formula	space group	theory	atomic volume [Å^3/atom]
orthorhombic ZrPdGe	Pnma, #62	PET-OMat-S (machine-learned potential)	17